{"compound": "initially bare hexagonal La2O3(0001) after adsorption of 3.3 HBr per nm²", "system": "1.20 nm^2 surface supercell", "method": "r2SCAN+rVV10", "remark": "a rebuilt layer, which a real surface needn't reach; from a provisional projection", "baseline mean ICOHP per surviving O–La back bond, prior to modification, surface O that goes on to bond 1 added H [eV]": -4.56, "mean ICOHP of remaining oxygen–lanthanum back bonds after the modification at surface O attached to 1 added H [eV]": -2.73}